Simulation summary

Compound & System & Method & Remark & Result \\
\hline
amorphous InGaZnO4 (cooled at 270 K/ps) & O atom (of those within 4 Å) whose 1s level changes most at an O vacancy holding one H (charge -1; with two electrons trapped on metals) & r²SCAN ΔSCF & not checked against measurements; a learned potential made the glass; without the cell's charged background, about 0.2 eV higher per unit of positive charge; most sites may ionize in a larger cell; some sites aren't minima in HSE06; some sites include a lasting rearrangement of the glass; most sites are probably less stable than at charge +1 & core-level O 1s binding-energy shift (relative to its element's mean in the defect-free film, mean over 26 sites) -0.28 eV; core-level O 1s binding-energy shift (relative to its element's mean in the defect-free film, lowest of 26 sites) -1.50 eV; core-level O 1s binding-energy shift (relative to its element's mean in the defect-free film, highest of 26 sites) 0.81 eV; core-level O 1s binding-energy shift (relative to its element's mean in the defect-free film, mean over the 3 sites where it's bonded to 1 Ga and 2 Zn) 0.02 eV; core-level O 1s binding-energy shift (relative to its element's mean in the defect-free film, mean over the 4 sites where it's bonded to 1 In and 2 Ga) -0.04 eV \\
amorphous HfO2 film on amorphous In2O3 & O atom (bonded to 3 In at 2.06 to 2.28 Å; 3.4 Å from the defect's centre; 5.4 Å into the amorphous In2O3 from the interface) at Al on In's site with added H (charge +1; 3.5 Å into the amorphous In2O3 from the interface) in a stack & r²SCAN ΔSCF on HSE06 geometries & atoms' shifts narrowly missed their lab check; one small model of the interface; includes a wider rearrangement of the stack & core-level O 1s binding-energy shift (relative to the same atom without the defect) 0.32 eV \\
amorphous In-Ga-Zn oxide (In:Ga:Zn = 2:1:3) & O atom (neighbours Zn at 1.98 Å (which has 4 O), Zn at 1.98 Å (4 O), Zn at 2.09 Å (4 O), In at 2.10 Å (5 O); 2.54 Å from the defect) at an O vacancy (charge +2; the missing O was bonded to 1 In, 1 Ga and 2 Zn; nearest metals Zn at 2.1 Å, Zn at 2.3 Å, In at 2.4 Å, Ga at 2.4 Å and Zn at 3.3 Å) & r²SCAN ΔSCF & not checked against measurements; a learned potential made the glass; without the cell's charged background, about 0.2 eV higher per unit of positive charge & core-level O 1s binding-energy shift (relative to its element's mean in the defect-free film) 0.34 eV \\
amorphous Al2O3 film on amorphous InGaZn4O7 & O atom (bonded to 3 Al at 1.92 to 2.09 Å and 1 In at 2.04 Å; bonded to the added In; 1.9 Å into the amorphous Al2O3 from the interface) at In on Al's site (charge 0; 2.1 Å into the amorphous Al2O3 from the interface) in a stack & PBEsol ΔSCF on HSE06 geometries & atoms' shifts narrowly missed their lab check; one small model of the interface & core-level O 1s binding-energy shift (relative to the mean line inside the amorphous Al2O3 without the defect) -0.50 eV; initial-state part of the O 1s shift (relative to the mean line inside the amorphous Al2O3 without the defect) 0.04 eV; final-state (screening) part of the O 1s shift (relative to the mean line inside the amorphous Al2O3 without the defect) -0.54 eV \\
monoclinic gallium oxide & pair made of substitutional magnesium on the gallium site and substitutional fluorine on the oxygen site, charge 0, on the O site with 3 Ga at 1.84 to 1.94 Å and the Ga site with 6 O at 1.94 to 2.07 Å, atom: O with 2 Ga at 1.80 to 1.91 Å and 1 Mg at 2.00 Å, 2.0 Å from the defect & HSE06 ΔSCF on r²SCAN geometries & such values missed their lab check & core-level O 1s binding-energy shift (relative to the same site in the perfect crystal) -0.58 eV; core-level O 1s binding-energy shift (relative to the mean over O's sites in the perfect crystal) -0.81 eV \\
amorphous In-Ga oxide (In:Ga = 1:1) & O atom (neighbours Ga at 1.85 Å (which has 4 O), Ga at 1.88 Å (5 O), In at 2.21 Å (5 O); 3.9 Å from the defect) at an O vacancy (charge +2; the missing O was bonded to 2 In and 1 Ga; nearest metals In at 2.1 Å, In at 2.7 Å, Ga at 3.0 Å, Ga at 3.0 Å and Ga at 3.2 Å) & HSE06 ΔSCF on r²SCAN geometries & not checked against measurements; a learned potential made the glass; includes a lasting rearrangement of the glass; without the cell's charged background, about 0.2 eV higher per unit of positive charge & core-level O 1s binding-energy shift (relative to its element's mean in the defect-free film) -0.03 eV \\
a-Ga-Zn-O (cation ratio Ga:Zn = 1:2) & O atom (neighbours Zn at 1.95 Å (which has 3 O), Zn at 1.99 Å (4 O), Ga at 2.06 Å (5 O), Zn at 2.11 Å (5 O); 2.63 Å from the defect) at an O vacancy (charge +2; the missing O was bonded to 4 Zn; nearest metals Zn at 2.2 Å, Zn at 2.6 Å, Zn at 2.8 Å, Ga at 3.1 Å and Zn at 3.3 Å) & LAK ΔSCF on r²SCAN geometries & not checked against measurements; a learned potential made the glass; includes a lasting rearrangement of the glass; without the cell's charged background, about 0.2 eV higher per unit of positive charge & core-level O 1s binding-energy shift (relative to its element's mean in the defect-free film) 0.05 eV \\
a-Ga-Zn-O (cation ratio Ga:Zn = 2:1) & O atom (neighbours Ga at 1.85 Å (which has 5 O), Zn at 1.89 Å (4 O), Ga at 1.97 Å (4 O); 2.52 Å from the defect) at an O vacancy holding one H (charge +1; as H on metal; the missing O was bonded to 2 Ga and 1 Zn; nearest metals Ga at 1.6 Å, Zn at 1.9 Å, Ga at 2.1 Å, Zn at 3.4 Å and Zn at 3.7 Å) & r²SCAN ΔSCF & not checked against measurements; a learned potential made the glass; without the cell's charged background, about 0.2 eV higher per unit of positive charge & core-level O 1s binding-energy shift (relative to its element's mean in the defect-free film) -0.85 eV \\
bare (-111) surface of monoclinic HfO2 & O atom (bonded to C, and to Hf of the surface) of intact adsorbed CF3COOH, coverage 0.76 per nm² & r²SCAN ΔSCF on r²SCAN+rVV10 geometries & not checked against measurements; at best metastable, as a reacted form is lower; a bond of the surface opens & core-level O 1s binding-energy shift (relative to O bonded to C in gaseous CF3COOH) -2.74 eV; initial-state part of the O 1s shift (relative to O bonded to C in gaseous CF3COOH) -0.80 eV; final-state (screening) part of the O 1s shift (relative to O bonded to C in gaseous CF3COOH) -1.94 eV \\
Si2N2O-covered Si(001) & O atom (bonded to 2 Si at 1.58 to 1.61 Å with an angle of 147°; 3.0 Å from the defect's centre; 2.6 Å into the amorphous Si2N2O from the interface) at a Si dangling bond (backed by two N and one O) with added F (charge 0; 3.2 Å into the amorphous Si2N2O from the interface) in a stack & PBEsol ΔSCF on HSE06 geometries & atoms' shifts narrowly missed their lab check; one small model of the interface & core-level O 1s binding-energy shift (relative to the same atom without the defect) -0.19 eV; initial-state part of the O 1s shift (relative to the same atom without the defect) -0.28 eV; final-state (screening) part of the O 1s shift (relative to the same atom without the defect) 0.09 eV \\
amorphous Ta2O5 film with TiN(001) top and bottom electrodes and 5.2 × 10¹⁴ cm⁻² of extra oxygen & O atom (bonded to 1 H at 0.97 Å, 1 Ti at 2.06 Å and 1 Ta at 2.13 Å; bonded to the added H; 2.0 Å into the amorphous Ta2O5 from the electrode's outer plane) at interstitial H (2.4 Å into the amorphous Ta2O5 from the electrode's outer plane) in a stack & LAK ΔSCF on r²SCAN geometries & atoms' shifts narrowly missed their lab check; one small model of the interface & core-level O 1s binding-energy shift (relative to the same atom without the defect) 1.94 eV \\
cubic yttrium oxide & pair made of a vacancy on the yttrium sublattice and substitutional aluminum on the yttrium site, charge -3, on the Y site with 6 O at 2.28 Å and the Y site with 6 O at 2.25 to 2.33 Å, atom: O with 1 Al at 1.77 Å and 2 Y at 2.18 to 2.37 Å, 1.8 Å from the defect & r²SCAN ΔSCF & such values missed their lab check & core-level O 1s binding-energy shift (relative to the perfect crystal) -0.93 eV; initial-state part of the O 1s shift (relative to the perfect crystal) -1.21 eV; final-state (screening) part of the O 1s shift (relative to the perfect crystal) 0.28 eV \\